Calculations on HfWCSi (R3m) with PW91 yield a calculated band gap of 0.00 eV.